DFT results

Task: estimate the DD-PBE0 result for N_O in amorphous In-Ga-Zn-O (In:Ga:Zn = 1:4:1) (O site, d(O–Ga) = 1.85, 1.90, 2.13 Å and d(O–Zn) = 2.20 Å in the defect-free cell) (remark: a learned potential made the glass; not checked against measurements, and a related check on crystals missed; a single hole may be bound too weakly; one site in one model; includes a lasting rearrangement of the glass).
Answer: (+/0) thermodynamic transition level below the conduction band edge 1.13 eV and (+/0) thermodynamic transition level above the valence band edge 2.89 eV

Q: What does ωB97X-D3(BJ) give for gaseous SeMe(vinyl)⁺ (doublet, cation of: methyl(vinyl)selenium)?
A: The Hirshfeld charge on Se is 0.49 e, the total Hirshfeld charge of the methyl group is 0.20 e, the Hirshfeld partial charge on the CH=CH2 group is 0.31 e, the Hirshfeld atomic spin population of selenium is 0.63, the CH3 spin population (Hirshfeld) is 0.06 and the Hirshfeld spin population of the vinyl group is 0.32.

Task: estimate the ωB97X-D3(BJ) result for gaseous RhCl3 (name: rhodium trichloride) (remark: a ground state's spin is unsure).
Answer: ω_1 (harmonic, 6 modes in ascending order) 96 cm⁻¹, ω_2 (harmonic, 6 modes in ascending order) 97 cm⁻¹, ω_3 (harmonic, 6 modes in ascending order) 103 cm⁻¹, ω_4 (harmonic, 6 modes in ascending order) 426 cm⁻¹, ω_5 (harmonic, 6 modes in ascending order) 444 cm⁻¹ and ω_6 (harmonic, 6 modes in ascending order) 444 cm⁻¹

Q: What does B2GP-PLYP-D3(BJ)//ωB97X-D3(BJ) give for the gas-phase dissociative ionization e⁻ + GeHMe → GeMe⁺ + H + 2 e⁻ (remark: not checked against measurements)?
A: The reaction threshold energy from thermochemistry at 0 K is 9.77 eV.

Task: estimate the LC-ωPBE-D3(BJ)/SMD//B3LYP-D4 result for water-induced Si-C bond scission in the Si(OH)₃-CH₂SiH₃ cluster model of SiC or SiCO in aqueous solution (2 additional explicit water molecules, pure water, associative pathway, not the lowest one found) (remark: this method missed its lab check).
Answer: ΔG‡(25 °C, largest rise from reactants or any earlier minimum) 202.5 kJ/mol

Task: estimate the ωB97M-V//ωB97X-D3(BJ) result for the gas-phase dissociation ZrCpF2⁺ → ZrCpF + F⁺ (remark: not checked against measurements).
Answer: dissociation energy at 0 K 17.42 eV

Q: What does rev-vdW-DF2//r2SCAN+rVV10 give for the reaction [C2H3O2]* + Hf(NO3)4 → NO3* + [C2H3O2]Hf(NO3)3 at a full inhibitor layer of acetic acid (bound by AcOH + NH2* → C2H3O2* + NH3; 4.3 per nm²) on non-crystalline Si₃N₄ with 4.3 surface NH₂ and 4.3 surface NH per square nanometer (in-plane cell area 1.16 nm²) (remark: not checked against measurements; its edge-sharing tetrahedra may be unusually reactive; one patch of a glass that a learned potential made; the slab has a lower form)?
A: The reaction energy to the fully separated products, referenced to the separated reactants is 0.88 eV.

Task: estimate the a collision-limit estimate on CCSD(T)//PBE0-D3(BJ) result for the gas-phase reaction TeCl → Te + Cl (remark: not checked against measurements; spin-orbit coupling is treated only roughly).
Answer: upper-bound log10 k(p→∞) at 200 °C, with k in s⁻¹ -12.7, upper-bound log10 k(p→∞) at 300 °C, with k in s⁻¹ -7.9 and upper-bound log10 k(p→∞) at 400 °C, with k in s⁻¹ -4.5

Q: What does rev-vdW-DF2//r2SCAN+rVV10 give for the reaction O-H* + Ru(EtCp)(dmpd) → O-Ru(EtCp)* + Hdmpd (first ligand exchange; dmpd = 2,4-dimethylpentadienyl) on hydroxylated α-Al₂O₃(0001) with 15.3 bridging OH/nm² (in-plane supercell area 1.37 nm²) (remark: not checked against measurements)?
A: The E_ads before reaction (negative = bound) is -0.90 eV, the reaction energy with both reactants and products at infinite separation is 1.02 eV, the overall reaction energy at the best site found, separated reactants to separated products is 0.65 eV and the reaction energy ΔE, separated reactants → adsorbed products (before desorption) is 1.32 eV.

Task: estimate the HSE06 on r2SCAN geometries result for a Zn atom (neighbours O at 1.95, 1.97, 2.05 and 2.43 Å; nearest metal Ga at 2.70 Å; 1.87 Å from the defect) at an O vacancy holding one H (charge 0; as H on metal; the missing O was bonded to 2 Ga and 1 Zn; nearest metals Ga at 1.7 Å, Zn at 1.9 Å, Ga at 1.9 Å, Ga at 2.9 Å and Zn at 3.5 Å) in amorphous indium gallium zinc oxide with an atomic ratio of In:Ga:Zn = 1:3:2 (remark: a learned potential made the glass; this form is never the stable one in HSE06).
Answer: Ns↑ − Ns↓ in the atom's PAW sphere 0.039 electrons, p-orbital spin population in the atom's PAW sphere 0.050 electrons and net spin of d character in the atom's projector augmented-wave sphere 0.016 electrons

Task: estimate the ωB97M-V/SMD//B3LYP-D4 with no outer waters result for the aqueous [In(C₇H₅O₃)(OH)(H₂O)₄]⁺ ion (octahedral, singlet, ligand bound by 1 carboxyl O, protonated at phenolic O; ligand, in any protonation state: salicylate).
Answer: In–O(carboxyl) Wiberg bond index 0.39, In-OH bond order (Wiberg) 0.61, lowest In–OH2 Wiberg bond index 0.27 and highest Wiberg bond index (WBI) between In and a coordinated water molecule 0.30

Task: estimate the PBEsol on rescaled r2SCAN geometries result for a freestanding (110) thin film (t = 2.96 nm) of aluminium (space group Fm3̄m) (21-layer slab at 300 K, current in the [11̄0] direction) (remark: not checked against measurements).
Answer: ballistic conductance per unit width 49.2 G₀/nm, area-specific ballistic conductance G_bal/A 1.28 ×10¹⁵ S/m², ratio of ballistic conductance per cross-sectional area to that of the bulk 0.879 and σ/σ_bulk in the constant relaxation time approximation with τ = τ_bulk 0.764

Task: estimate the HSE06-D3//r2SCAN+rVV10 result for HNMe2 adsorbed on amorphous SiO2 with 2.1 OSiMe3 and 2.1 OH per nm² (0.69 intact molecules per nm²) (remark: not checked against measurements; distant slab atoms move, so it may depend on the cell's size; one small patch, and a learned potential made the glass; the surface is metastable, as it has a lower form).
Answer: E_slab+ads − E_slab − E_ads,free -0.86 eV

Task: estimate the RPBE on r2SCAN geometries result for glide on (111) with slip vector 1/2[11̄0] in iridium (space group Fm3̄m) (remark: not checked against measurements).
Answer: γus (normal relaxation only) 1149 mJ/m²

Task: estimate the DFT (r2SCAN) result for boron nitride (space group F4̄3m) (under uniaxial tension along [100], all other stress components relaxed) (remark: past the first instability in r2SCAN).
Answer: volume change at 27.5% tensile strain 25.7 %, volume change at 30% tensile strain 28.8 %, volume change at 32.5% tensile strain 32.0 %, volume change at 35% tensile strain 35.3 %, volume change at 37.5% tensile strain 38.8 % and volume change at 40% tensile strain 42.4 %

Q: What does ωB97M-V//ωB97X-D3(BJ) give for gaseous TiMe3 (name: trimethyltitanium)?
A: The Ti 3d weight in the hole orbital created by vertical ionization is 76 %, the Ti 4s weight in the hole orbital created by vertical ionization is 14 %, the C 2p weight in the hole orbital created by vertical ionization is 6 %, the fraction of the vertically ionized orbital outside the occupied free-atom shells is 4 % and the r_rms of the orbital vacated on vertical ionisation is 1.3 angstrom.